Crystal; Case; Method; Remark; Minimum log10 ratio of the uptake rate on Cu(111) to that on Ta2O5 at 150 °C; Minimum log10 ratio of the uptake rate on Cu(111) to that on Ta2O5 at 250 °C; Minimum log10 ratio of the uptake rate on Cu(111) to that on Ta2O5 at 350 °C; Upper limit of the log10 uptake-rate ratio Cu(111)/Ta2O5 at 150 °C; Upper limit of the log10 uptake-rate ratio Cu(111)/Ta2O5 at 250 °C; Upper limit of the log10 uptake-rate ratio Cu(111)/Ta2O5 at 350 °C
bare Cu(111) versus amorphous Ta2O5 with 4.7 OH per nm²; initial uptake of trichloro(cyclopentadienyl)hafnium with no inhibitor, precursor at 10 Pa; transition-state theory on rev-vdW-DF2//r2SCAN+rVV10 (no better than guessing on published processes); "this method missed its lab check on sticking probabilities; first steps on ideal surfaces, not a film's selectivity; one patch of a glass that a learned potential made; the limits are for a further step that takes 1 s or no time; the slab has a lower form; this approach missed its lab check on selectivity"; -9.6; -11.2; -12.2; -0.1; -0.6; -1.2